DFT results

Mg2MnHgTe4 [P3m1] was studied in SevenNet-0+D3(BJ) (machine-learned potential) (remark: not the ground state), where its mean atomic volume equals 32.9 Å³/atom.

gadolinium orthoniobate [I4_1/amd] was studied in SOGGA, where its mean atomic volume equals 14.7 Å³/atom.

Within HSE03, Mg2PtSnSr [Fmm2] is found to have a mean atomic volume of 25.0 Å³/atom.

Within r2SCAN+rVV10, Sc2Se2Te [R-3m] is found to have a mean atomic volume of 26.4 Å³/atom.

PdAuAgIn [I-4m2] (-3.6% biaxial strain in the (100) plane) was studied in DFT (PBEsol), where its mean atomic volume equals 16.6 Å³/atom.

Within PET-MAD-S 1.6 (machine-learned potential), BeSe5Zn4 [I-4m2] is found to have a mean atomic volume of 21.6 Å³/atom.

AgCu [R-3m] was studied in DFT (PBEsol), where its mean atomic volume equals 14.2 Å³/atom.

AlB3PSb3 [R3m] was studied in DFT (PBEsol), where its mean atomic volume equals 18.4 Å³/atom.